formula & symmetry & functional & remark & formation energy referenced to the P4/nmm phases of TaPO$_{5}$ and TaAsO$_{5}$ [meV per atom] \\
\hline
Ta$_{2}$AsPO$_{10}$ & P$\bar{4}$m2, tetragonal & HSE12 & doubtful: it includes the strain energy of another functional's geometry & 13.54 \\